Relaxed structures from a DFT study of the aqueous cleavage of the Si-N bond of Si(NHSiH3)2(OH)-NHSiH3 (a cluster model of silicon nitride) by F⁻ with NH4⁺; 3 further explicit waters, its parts already together

They can include metastable forms and fragments. Learned potentials proposed many of the starting structures.

An intermediate (1 F, 23 H, 4 N, 4 O and 4 Si atoms, singlet), relaxed in B3LYP-D4 in a continuum of water:
36
pbc="F F F"
O -0.251 -0.692 -1.641
Si -0.346 0.345 -0.186
N 0.518 1.668 -0.926
Si 0.983 3.151 -0.189
N -2.11 0.317 -0.144
Si -3.09 1.42 0.766
N 0.561 -0.847 0.747
Si 0.594 -0.901 2.478
F -0.417 1.332 1.308
N 3.242 -0.248 -0.275
O -2.796 -2.271 0.96
O -1.164 -3.268 -1.154
O 2.196 -1.055 -2.735
H -0.775 -0.363 -2.385
H 0.815 1.538 -1.891
H -0.149 3.996 0.271
H 1.721 3.935 -1.22
H 1.906 2.986 0.967
H -2.56 -0.037 -0.988
H -3.078 1.127 2.22
H -2.748 2.854 0.582
H -4.49 1.24 0.29
H 0.633 -1.765 0.308
H 1.199 -2.21 2.851
H 1.449 0.162 3.061
H -0.74 -0.837 3.131
H 2.342 -0.384 0.249
H 3.039 -0.49 -1.275
H 3.556 0.724 -0.199
H 3.967 -0.869 0.1
H -2.474 -2.366 1.869
H -2.525 -1.36 0.686
H -0.814 -2.377 -1.389
H -1.735 -3.079 -0.38
H 1.273 -0.927 -2.383
H 2.268 -0.446 -3.485

An intermediate (1 F, 23 H, 4 N, 4 O and 4 Si atoms, singlet), relaxed in B3LYP-D4 in a continuum of water:
36
pbc="F F F"
O -0.391 -2.476 1.483
Si -0.858 -1.072 0.686
N -0.947 0.432 1.528
Si -2.374 1.164 2.158
N 1.108 -0.803 0.374
Si 2.206 -1.065 1.78
N -1.136 -1.143 -1.042
Si -2.589 -1.762 -1.772
F -2.536 -1.374 0.978
N 2.929 0.201 -2.547
O 1.55 2.298 1.682
O 1.487 1.98 -1.023
O -1.191 1.669 -1.792
H 1.249 0.134 -0.037
H -0.113 1.018 1.609
H -1.972 2.483 2.717
H -3.42 1.414 1.129
H -3.013 0.388 3.254
H 1.395 -1.456 -0.365
H 1.529 -0.656 3.022
H 3.419 -0.248 1.557
H 2.562 -2.497 1.794
H -0.321 -1.217 -1.65
H -3.743 -0.855 -1.566
H -2.324 -1.849 -3.232
H -2.973 -3.118 -1.3
H -1.259 0.736 -1.479
H 3.439 0.603 -3.337
H -1.125 -2.968 1.877
H 3.619 -0.289 -1.972
H 1.57 2.252 0.694
H 1.122 3.142 1.884
H 2.311 -0.518 -2.934
H 2.018 1.362 -1.611
H -1.784 2.168 -1.21
H 0.556 1.922 -1.334
